Computed values

SiO2/Si(001) structure after nitridation, Si atom (bonded to 3 O at 1.62 to 1.64 Å and 1 Si at 2.36 Å; 0.2 Å into the amorphous SiO2 from the interface) in a stack by HSE06 (remark: one small model of the interface) -> q_Si (IAO, ground state) 1.46 e
SiO2 on polar 4H-SiC surfaces, Si atom (bonded to 4 C at 1.84 to 1.89 Å; 1.8 Å from the defect's centre; 1.4 Å into the 4H-SiC from the interface at the C face (000-1) of 4H-SiC) at a C dangling bond (backed by three Si) (charge 0; spin moment 1 μB; 0.9 Å into the 4H-SiC from the interface at the C face (000-1) of 4H-SiC) in a stack by HSE06 (remark: one small model of the interface) -> q_Si (IAO, ground state) 1.04 e